Simulation summary

Hf5Ge3N (P63/mcm), neutral Hf vacancy (17-fold site), 36-atom cell; r²SCAN; N(E) within ~0.4 eV of E_F 0.410 states/eV per atom